{"formula": "Zn3WN4", "sg": "Pmn21", "xc": "DFT (LDA)", "bulk modulus B_0 [GPa]": 176}
{"formula": "BiSnPt", "sg": "P2/m", "xc": "DFT-r2SCAN", "bulk modulus B_0 [GPa]": 89}
{"formula": "AlBe4Cr", "sg": "P-3m1", "xc": "DFT-r2SCAN", "bulk modulus B_0 [GPa]": 115}
{"formula": "rock-salt InAs", "sg": "Fm-3m", "xc": "r2SCAN+rVV10", "bulk modulus B_0 [GPa]": 76, "expt.": "bulk modulus = 40.6 GPa (6-coordinate, high-pressure phase)"}
{"formula": "GaCoFe14", "sg": "Cmmm", "xc": "DFT-r2SCAN", "bulk modulus B_0 [GPa]": 176}
{"formula": "YNa5O4", "sg": "Immm", "xc": "r2SCAN+rVV10", "bulk modulus B_0 [GPa]": 63}
{"formula": "Pd4Fe3", "sg": "I4/mmm", "xc": "DFT-r2SCAN", "bulk modulus B_0 [GPa]": 179}
{"formula": "CrGe2", "sg": "P6222", "xc": "DFT-r2SCAN", "bulk modulus B_0 [GPa]": 67}
{"formula": "orthorhombic calcium hafnate", "xc": "DFT-PBEsol", "bulk modulus B_0 [GPa]": 166}
{"formula": "Sr2NiGa", "sg": "R3m", "xc": "r2SCAN+rVV10", "bulk modulus B_0 [GPa]": 26}
{"formula": "Pd32Fe31Ti", "sg": "I4/mmm", "xc": "DFT-r2SCAN", "bulk modulus B_0 [GPa]": 177}
{"formula": "Y6Bi17FeO36", "sg": "P1", "xc": "DFT-r2SCAN", "bulk modulus B_0 [GPa]": 57}
{"formula": "Ti6Si2B", "sg": "P-62m", "xc": "DFT-PBEsol", "bulk modulus B_0 [GPa]": 160}
{"formula": "Hf3Te4", "sg": "P63/m", "xc": "DFT-r2SCAN", "bulk modulus B_0 [GPa]": 53}
{"formula": "Ga3AsTe2Se", "sg": "Cm", "xc": "r2SCAN+rVV10", "bulk modulus B_0 [GPa]": 42}
{"formula": "CuGa2Te4", "sg": "I-42m", "xc": "DFT-r2SCAN", "bulk modulus B_0 [GPa]": 36}
{"formula": "Zn5Te4Se", "sg": "I-4", "xc": "r2SCAN+rVV10", "bulk modulus B_0 [GPa]": 55}
{"formula": "Th2Al3Si", "sg": "P6/mmm", "xc": "DFT-r2SCAN", "bulk modulus B_0 [GPa]": 97}
{"formula": "Ag2ZnC2O6", "sg": "R-3", "xc": "DFT-r2SCAN", "bulk modulus B_0 [GPa]": 99}
{"formula": "4H-SnS2", "sg": "P63mc", "xc": "r2SCAN+rVV10", "bulk modulus B_0 [GPa]": 36, "expt.": "SnS2 (P-3m1): bulk modulus = 27.9 GPa"}
{"formula": "Au3Rb3Sb2", "sg": "R-3m", "xc": "r2SCAN+rVV10", "bulk modulus B_0 [GPa]": 22}
{"formula": "FeCeB4", "sg": "Pbam", "xc": "DFT-r2SCAN", "bulk modulus B_0 [GPa]": 191}
{"formula": "GaY3O6", "sg": "Ia-3", "xc": "DFT-r2SCAN", "bulk modulus B_0 [GPa]": 153}
{"formula": "Rb4OBr2", "sg": "I4/mmm", "xc": "r2SCAN+rVV10", "bulk modulus B_0 [GPa]": 17}
{"formula": "Cu13Ge2", "sg": "P-1", "xc": "DFT-PBEsol", "bulk modulus B_0 [GPa]": 156}
{"formula": "Ho3P2Se", "sg": "P-3m1", "xc": "DFT-r2SCAN", "bulk modulus B_0 [GPa]": 91}
{"formula": "PbCo15(CO3)16", "sg": "R-3", "xc": "r2SCAN+U", "bulk modulus B_0 [GPa]": 126}
{"formula": "BaMg(SeO3)2", "sg": "P21/c", "xc": "r2SCAN+rVV10", "bulk modulus B_0 [GPa]": 36}
{"formula": "Gd2OS2", "sg": "Pnma", "xc": "DFT-r2SCAN", "bulk modulus B_0 [GPa]": 80}
{"formula": "ScTeSe", "sg": "Cmcm", "xc": "r2SCAN+rVV10", "bulk modulus B_0 [GPa]": 49}
{"formula": "TiCoB3", "sg": "Cmcm", "xc": "DFT-r2SCAN", "bulk modulus B_0 [GPa]": 280}
{"formula": "Ni4Mn", "sg": "I4/m", "xc": "DFT-r2SCAN", "bulk modulus B_0 [GPa]": 188}